* Ba1 Cu5 Fe1 P2 in P4/mmm: r2SCAN+rVV10 net moment 0.00 μB/atom
* NbI3 in Cc: r2SCAN+rVV10 (remark: the magnetic order is undecided) net moment 0.25 μB/atom
* Nb3 S6 V1 in P6322: DFT-r2SCAN (remark: the magnetic order is undecided) net moment 0.00 μB/atom
* Ba1 Pt1 Rh1 in P4122: DFT-PBE net moment 0.00 μB/atom
* Cl6 Hg3 Ni2 Te2 in P-3m1: DFT-r2SCAN net moment 0.00 μB/atom
* Li2BaGe in Pmmn: DFT-r2SCAN net moment 0.00 μB/atom
* Li8GaGe in R-3m: DFT-r2SCAN net moment 0.00 μB/atom
* Mn2(SO4)3 in P21/c: r2SCAN+U (remark: the magnetic order is undecided) net moment 0.47 μB/atom
* Cu1 Gd1 P2 Zn1 in P3m1: DFT-r2SCAN (remark: the magnetic order is undecided) net moment 1.40 μB/atom
* B2 Ir2 Na1 in Fddd: DFT-r2SCAN net moment 0.00 μB/atom
* ordered K0.5Li0.5F in I-42d: r2SCAN0 net moment 0.00 μB/atom
* Ag6 F3 K1 in R-3m: DFT-r2SCAN net moment 0.00 μB/atom
* La3In in Pmmn: DFT-r2SCAN net moment 0.00 μB/atom
* B4 Lu1 Na1 Rh4 in F222: DFT-r2SCAN net moment 0.00 μB/atom
* Ho2 S3 in R-3c: r2SCAN+rVV10 (remark: 4f moments left out) net moment 0.00 μB/atom
* Cl4 H4 O4 S2 in P21: r2SCAN+D4 net moment 0.00 μB/atom
* Ca3CrSbO3 in P63/m: r2SCAN+rVV10 net moment 0.00 μB/atom
* Br3 Rb1 Sn1 in Cmcm: r2SCAN+rVV10 net moment 0.00 μB/atom
* CoHF3·H2O in P1: DFT-r2SCAN net moment 0.00 μB/atom
* glaserite-type Rb3NaRu2O8: DFT-r2SCAN net moment 0.00 μB/atom
* Bi1 I3 in Pm-3m: DFT-PBE net moment 0.00 μB/atom
* H9 N3 O4 S2 in P1: DFT-r2SCAN net moment 0.00 μB/atom
* Au1 Cu1 I2 in Cmme: r2SCAN+D3 net moment 0.00 μB/atom
* F2 O1 V1 in Cc: r2SCAN+U+rVV10 net moment 0.00 μB/atom